First-principles data

r2SCAN on HSE06 geometries run on β-Si3N4 in P63/m, O on N's site next to a vacancy of N, charge +1, spin 1/2, on the N site with 3 Si at a mean 1.73 Å and the N site with 3 Si at a mean 1.74 Å, about Cs symmetry (remark: this charge is never the stable one) finished: total spin-up minus spin-down population of the N atoms = 0.31 electrons, total spin-up minus spin-down population of the O atoms = 0.04 electrons, total spin-up minus spin-down population of the Si atoms = 0.65 electrons